Computed values

- rhombohedral ZrUC2 in #166, F_i center: r2SCAN Eb of one added F atom 1.79 eV, lattice volume expansion due to a single fluorine interstitial 8.7 Å³, change in total magnetic moment of the cell on adding one F atom 0.88 μ_B